| Compound | Space group | Theory | Remark | Formation energy [eV per atom] |
|---|---|---|---|---|
| LaIrO4 | P21/c | BEEF-vdW | doubtful: it includes the strain energy of another functional's geometry | -1.89 |
| BaCaPb | P4/nmm | rev-vdW-DF2 | - | -0.61 |